First-principles data

K$_{2}$NaScCl$_{6}$ [P2$_{1}$/c] by r2SCAN+rVV10 => K 3p orbital occupancy per atom 6.0, occupied K 3p band centre relative to the VBM -10.90 eV, Sc 3d orbital occupancy per atom 1.5, Cl 3p orbital occupancy per atom 5.6, occupied Cl 3p band centre relative to the VBM -1.00 eV
Co$_{3}$Nb(PO$_{4}$)$_{4}$ [Pm] by r2SCAN+U => O 2p orbital occupancy per atom 5.0, occupied O 2p band centre relative to the VBM -4.20 eV